Calculated properties

At the DFT (PBEsol) level, Ni₄O₅Zn in No. 71 (under biaxial strain of -0.75% in the (001) plane) (remark: doubtful) shows a net magnetic moment μ of 0.48 Bohr magnetons per atom.
At the DFT (PBEsol) level, ordered Co₃As₀.₅P₀.₅ in No. 5 shows a net magnetic moment μ of 0.71 Bohr magnetons per atom.
At the r²SCAN+rVV10 level, Mn₂NdSi₂ in No. 139 (uniaxial [110] strain of +2.25%) shows a net magnetic moment μ of 1.54 Bohr magnetons per atom. In experiments on unstrained Mn2NdSi2 (ThCr2Si2 type, I4/mmm), the saturation moment per atom is 1.03 μB (powder, 4.2 K, at 20 kOe, Faraday method).
According to PBE+U, Ag₇O₁₂V₅ in No. 5 has a net magnetic moment μ of 0.33 Bohr magnetons per atom.
At the r2SCAN meta-GGA level, ReSSe in No. 44 shows a net magnetic moment μ of 0.13 Bohr magnetons per atom.
At the PBE+U level, NaMnO2 in P-1 (+1% uniaxial strain along [001]) shows a net magnetic moment μ of 0.00 Bohr magnetons per atom.
According to r2SCAN meta-GGA, AlF₇MnNa₂ in No. 74 has a net magnetic moment μ of 0.00 Bohr magnetons per atom.
According to DFT (PBE), TiBiAl2O6 in R32 has a net magnetic moment μ of 0.10 Bohr magnetons per atom.
According to DFT (PBE), BiCrO₃ in No. 155 (uniaxial [0001] strain of -1%) has a net magnetic moment μ of 0.60 Bohr magnetons per atom. In experiments on unstrained BiCrO3 (C2/c), the saturation moment per atom is 0.01 μB (in a saturating field, approximate weak net moment of antiferromagnet, below 120 K).
At the revPBE level, Al₂CoCu in No. 123 shows a net magnetic moment μ of 0.13 Bohr magnetons per atom.
According to PBE+U, Ag₂FeO₃Rb in No. 62 has a net magnetic moment μ of 0.00 Bohr magnetons per atom.
According to RPBE, Fe2IrPd in P4/mmm (+0.8% biaxial strain in the (001) plane) has a net magnetic moment μ of 0.00 Bohr magnetons per atom.
At the DFT (PBEsol) level, FeNbO₆Pb₂ in No. 123 (under biaxial strain of +1.6% in the (001) plane) shows a net magnetic moment μ of 0.34 Bohr magnetons per atom.
According to DFT (PBE), Fe₂Sc₂Sn in No. 127 has a net magnetic moment μ of 0.72 Bohr magnetons per atom.
According to LAK, F₄KNaNi in No. 107 has a net magnetic moment μ of 0.29 Bohr magnetons per atom.
At the PBE+U level, F₆LiMnV in No. 150 shows a net magnetic moment μ of 0.33 Bohr magnetons per atom.
At the PBE+U level, CoF₉K₃Mn₂ in No. 2 shows a net magnetic moment μ of 0.00 Bohr magnetons per atom.
At the DFT (PBE) level, Co₂Fe₃Ni in No. 164 shows a net magnetic moment μ of 2.03 Bohr magnetons per atom.
According to DFT (PBEsol), CoCuLi₄O₄ in No. 10 has a net magnetic moment μ of 0.11 Bohr magnetons per atom.
At the HSE06 hybrid DFT level, MgNiCr4O8 in F-43m shows a net magnetic moment μ of 1.00 Bohr magnetons per atom.
At the DFT (PBEsol) level, Al₄TbY in No. 191 shows a net magnetic moment μ of 1.01 Bohr magnetons per atom.
At the PBE+U level, Cs2RbFeF6 in Fm-3m shows a net magnetic moment μ of 0.50 Bohr magnetons per atom.
According to r2SCAN meta-GGA, Ba2NiWO6 in Fm-3m has a net magnetic moment μ of 0.19 Bohr magnetons per atom.
At the DFT (PBE) level, SSeV in No. 187 (in the unit cell of NbSSe) shows a net magnetic moment μ of 0.27 Bohr magnetons per atom.